Calculated properties

Crystal; Space group; Method; Result
lithium manganese uranium selenide (Li₄MnU₃Se₈); R3̄m, rhombohedral; r2SCAN meta-GGA; "average partial charge on lithium by Bader partitioning 0.91 e; average partial charge on manganese by Bader partitioning 1.20 e; average partial charge on uranium by Bader partitioning 1.86 e; average partial charge on selenium by Bader partitioning -1.30 e"
U-Cu compound UCu₅; F4̄3m, cubic; r2SCAN meta-GGA; "average partial charge on uranium by Bader partitioning 1.39 e; average partial charge on copper by Bader partitioning -0.28 e"
BiCd(BF₄)F₆; P2₁/c, monoclinic; r2SCAN meta-GGA; "average partial charge on bismuth by Bader partitioning 3.03 e; average partial charge on cadmium by Bader partitioning 1.64 e; average partial charge on boron by Bader partitioning 2.53 e; average partial charge on fluorine by Bader partitioning -0.72 e"
AgSeCl₅; C2/c, monoclinic; r²SCAN+rVV10; "average partial charge on silver by Bader partitioning 0.55 e; average partial charge on selenium by Bader partitioning 1.29 e; average partial charge on chlorine by Bader partitioning -0.37 e"
RbNaBeCl4; P21/m; r²SCAN+rVV10; "average partial charge on rubidium by Bader partitioning 0.88 e; average partial charge on sodium by Bader partitioning 0.89 e; average partial charge on beryllium by Bader partitioning 1.72 e; average partial charge on chlorine by Bader partitioning -0.87 e"
Y-Ni-In compound Y₂NiIn₈; P4/mmm, tetragonal; r2SCAN meta-GGA; "average partial charge on yttrium by Bader partitioning 1.46 e; average partial charge on nickel by Bader partitioning -0.51 e; average partial charge on indium by Bader partitioning -0.30 e"
Ta5Ru3; Cmmm; r2SCAN meta-GGA; "average partial charge on tantalum by Bader partitioning 0.77 e; average partial charge on ruthenium by Bader partitioning -1.28 e"
Pd₇ZnP₂Te₂; I4/mmm, tetragonal; r2SCAN meta-GGA; "average partial charge on palladium by Bader partitioning -0.14 e; average partial charge on zinc by Bader partitioning 0.54 e; average partial charge on phosphorus by Bader partitioning 0.10 e; average partial charge on tellurium by Bader partitioning 0.12 e"
Sc5Ir3; C2/m; r2SCAN meta-GGA; "average partial charge on scandium by Bader partitioning 1.52 e; average partial charge on iridium by Bader partitioning -2.53 e"
radium lead chloride (RaPb₃Cl₈); Pm3̄m, cubic; r²SCAN+rVV10; "average partial charge on radium by Bader partitioning 1.64 e; average partial charge on lead by Bader partitioning 1.39 e; average partial charge on chlorine by Bader partitioning -0.73 e"
Pd-Ga-Sn compound Pd₉GaSn₂; P4/mmm, tetragonal; r2SCAN meta-GGA; "average partial charge on palladium by Bader partitioning -0.27 e; average partial charge on gallium by Bader partitioning 0.67 e; average partial charge on tin by Bader partitioning 0.88 e"
Ba-Cu-Ga compound BaCu₃Ga₂; C2/m, monoclinic; r2SCAN meta-GGA; "average partial charge on barium by Bader partitioning 1.22 e; average partial charge on copper by Bader partitioning -0.31 e; average partial charge on gallium by Bader partitioning -0.15 e"